interstitial B at the coincidence interface of tetragonal MoSi2(110) with N-terminated wurtzite AlN(000-1), Γ = 1/0.71 atoms/nm², 4:9 interface supercell, twisted by 0.1°, AlN lattice strained -2.8% and -3.1% by GGA-PBEsol (remark: the same calculation in r2SCAN missed its lab check; an idealized interface, with no sites tried inside the AlN; the fracture surfaces are metastable; the conductor would break within itself first; includes a transfer of charge that parted faces wouldn't have) -> solute-induced change in the work of separation per solute atom in the Rice-Wang model, solute on the AlN side after fracture (negative = embrittling) -4.85 eV